First-principles data

r2SCAN run on ZrN (Fm-3m), dissolved Ti, rich limits set by the pure elements or spontaneous vacancies, ignoring other compounds (remark: this method missed its lab check) finished: equilibrium activation energy of diffusion by Zr vacancies, from its most stable site (Zr-rich) = 6.05 eV, equilibrium activation energy of diffusion by Zr vacancies, from its most stable site (N-rich) = 3.84 eV
optB86b-vdW on r2SCAN geometries run on ZrB2 (P6/mmm), Al dissolved, rich conditions defined by equilibrium with the elemental solids or by vacancy formation energies falling to zero, other intermetallic or compound phases disregarded (remark: the same calculation in r2SCAN missed its lab check; may not be converged with the cell's size; this route is in doubt) finished: equilibrium activation energy of diffusion by Zr vacancies, from its most stable site (Zr-rich) = 12.04 eV, equilibrium activation energy of diffusion by Zr vacancies, from its most stable site (B-rich) = 7.11 eV
r2SCAN run on ZrC (Fm-3m), dissolved Ru, rich limits set by the pure elements or spontaneous vacancies, ignoring other compounds (remark: this method missed its lab check; this route is in doubt) finished: equilibrium activation energy of diffusion by Zr vacancies, from its most stable site (Zr-rich) = 10.11 eV, equilibrium activation energy of diffusion by Zr vacancies, from its most stable site (C-rich) = 8.96 eV